First-principles data

| Crystal | Space group | Case | Method | Remark | Formation energy from the elements [eV per atom] | observed |
|---|---|---|---|---|---|---|
| imiterite (Ag2HgS2) | - | - | r2SCAN+D3(BJ)-ATM | - | -0.21 | - |
| Nb2MoSe6 | C2/m | 2D slab, 1-layer slab | r2SCAN+D3(BJ) | - | -0.75 | - |
| AuO | C2/c | - | HSE06 | doubtful: it includes the strain energy of another functional's geometry | 0.07 | - |
| SnS | I4/m | - | MS-PBEl | doubtful: it includes the strain energy of another functional's geometry | -0.30 | SnS (Pnma): formation enthalpy -105 kJ/mol |
| KHSe3 | P-1 | - | LDA | doubtful: it includes the strain energy of another functional's geometry | -0.40 | - |
| Sr2ZnSeO6 | Fm-3m | - | LAK | doubtful: it includes the strain energy of another functional's geometry | -2.06 | - |
| AuSnSb | Pbca | - | OFR2 | doubtful: it includes the strain energy of another functional's geometry | -0.14 | - |
| In5Al | Cmmm | - | PET-OMat-S (machine-learned potential) | doubtful: it relaxed to a cell whose proportions differ from the given one's by over 8% | 0.08 | - |
| La4Zn3Ga | R-3m | - | PBEsol | - | -0.35 | - |
| Rb2TlTb3S6 | C2/m | - | r2SCAN | - | -2.07 | - |
| Cs2IrCl4I2 | I4/mmm | - | PBEsol | doubtful | -1.17 | - |
| Pt2Pd8Bi | C2/m | - | PBEsol | - | -0.11 | - |
| Sc2Se3 | R-3m | 2D slab, 1-layer slab | r2SCAN+rVV10 | doubtful: it includes the strain energy of another functional's geometry | -1.87 | - |
| MgCrO3 | R-3 | - | r2SCAN | - | -2.46 | - |
| Al2InGaTeSeS2 | Pm | - | AM05 | - | -0.50 | - |
| half-Heusler TiRhSb | F-43m | - | r2SCAN | - | -0.95 | - |
| LaCu3P2 | C2/m | - | HSE06 | doubtful: it includes the strain energy of another functional's geometry | -0.71 | - |
| Sc2Co3Si | P63/mmc | - | MACE-MPA-0 (machine-learned potential) | - | -0.61 | - |
| LaOH | F-43m | - | HSE06 | - | -2.31 | - |
| SrRuSi3 | I4mm | - | PBEsol | - | -0.50 | - |
| TiMo2Si5Ge | C2 | - | r2SCAN-L | doubtful: it includes the strain energy of another functional's geometry | -0.30 | - |
| ordered Hf1.5Zr0.5Rh | P4/mmm | - | BEEF-vdW | doubtful: it includes the strain energy of another functional's geometry | -0.59 | - |
| PtAgCu5Al | R3m | - | PBEsol | - | -0.08 | - |
| Ta2VMo3 | R-3m | - | OFR2 | doubtful: it includes the strain energy of another functional's geometry | -0.05 | - |